Simulation summary

α-SnO, complex formed by the hydrogen interstitial and a vacant tin site (H$_{\mathrm{i}}$–Va$_{\mathrm{Sn}}$), net charge -1, C1 with pseudo-Cs symmetry by HSE06 at r²SCAN's lattice → d(H–O) at the defect 0.968 Å, H···A distance (A = nearest acceptor faced by the defect H, here O) 2.363 Å